Q: What does r2SCAN+rVV10 give for Y4Te7 (C2/m)?
A: The net moment is 0.0 μB/atom.

Q: What does r2SCAN give for rhombohedral Ba3MoO6 (R-3, rhombohedral)?
A: The density is 5.45 g/cm³, the energy above competing phases is 60 meV/atom and the cohesive energy is 5.63 eV/atom.